r²SCAN+U gives TiSc₂NiO₆ in R3 a linear pressure coefficient of Eg of -2.5 meV/GPa, a calculated hydrostatic deformation potential of the gap (dE_g/dlnV) of 0.47 eV, a calculated direct band gap deformation potential ∂Eg,dir/∂ln V of 0.68 eV, a slope of ln(magnetic moment) vs. ln(volume) of 0.04 and a modulus of hydrostatic compression of 186 GPa.
r2SCAN predicts that CoFeLaC₂ in I4̄m2 has a number of electrons in occupied 5d states per La atom of 2.0, a number of electrons in occupied 4f states per La atom of 0.2, a band center ε_4f − EF of occupied La states of -1.96 eV, a number of electrons in occupied 3d states per Fe atom of 6.8, a band center ε_3d − EF of occupied Fe states of -2.48 eV and a number of electrons in occupied 3d states per Co atom of 7.7.